Calculated properties

| formula | space group | case | functional | result |
|---|---|---|---|---|
| LuSF | P4/nmm | temperature: 300 | r²SCAN | largest principal value of the r2SCAN BTE lattice thermal conductivity tensor at 300 K 5.08 W/mK; lowest principal lattice thermal conductivity at 300 K from the phonon Boltzmann equation with r2SCAN force constants 3.71 W/mK; anisotropy factor κ_lat(max)/κ_lat(min) at T = 300 K from the BTE with the r2SCAN meta-GGA 1.37; isotope-pure κ_ph at T = 300 K, averaged over directions (BTE, r2SCAN) 4.63 W/mK; average frequency-normalised phonon broadening at 300 K at the r2SCAN level 2.8 %; coherence fraction κ_C/(κ_P + κ_C) at 300 K from r2SCAN BTE calculations 5 % |
| In2HgS4 | Fd-3m | temperature: 300 | r²SCAN | largest principal value of the r2SCAN BTE lattice thermal conductivity tensor at 300 K 1.59 W/mK; lowest principal lattice thermal conductivity at 300 K from the phonon Boltzmann equation with r2SCAN force constants 1.59 W/mK; anisotropy factor κ_lat(max)/κ_lat(min) at T = 300 K from the BTE with the r2SCAN meta-GGA 1.00; isotope-pure κ_ph at T = 300 K, averaged over directions (BTE, r2SCAN) 1.59 W/mK; ⟨Γ/ω⟩ (phonon BTE, r2SCAN, 300 K) 3.8 %; coherence fraction κ_C/(κ_P + κ_C) at 300 K from r2SCAN BTE calculations 17 % |